Crystal & Space group & System & experiment & Theory & Result \\
\hline
rhombohedral bismuth oxyfluoride & R-3m & -3.6% biaxial strain in (0001), no Poisson relaxation & unstrained BiOF (P4/nmm): band gap = 3.4 eV & HSE06@PBE & calculated direct gap E$_g$,dir 4.403 eV \\
TaRuIrCo & Pmmm & +3.6% uniaxial strain along [010], other dimensions held & - & vdW-DF-cx & density of electronic states g(E) within roughly 0.2 eV on either side of the Fermi level 0.923 states/eV per atom; ⟨v$_F$⟩ 3.662 10⁵ m/s \\